Calculated properties

The reaction SiH3CH3(g) + H* → SiH2CH3* + H2(g) (exchange with a surface group; the two bonds swap partners) at a surface Ge atom next to Si on H-covered Si(001)-2×1 (2.36 nm² cell) was studied in r²SCAN+rVV10 (remark: its k-points omit Γ, so the gap may be too wide), where its lowest unoccupied level of the slab (after the step, with any gaseous product gone, relative to vacuum) equals -3.29 eV.